Computed values

Within HSE06-D3(BJ)//r2SCAN+rVV10, the reaction LaCp3 → La(C5H5)2* + C5H5* (LaCp3 = tris(cyclopentadienyl)lanthanum) on amorphous HfO2 with 6.7 OH/nm² (1.19 nm² cell) (remark: not checked against measurements; one patch of a glass that a learned potential made) is found to have a reaction energy to the adsorbed products relative to the separated reactants (annealed surface) of -1.75 eV.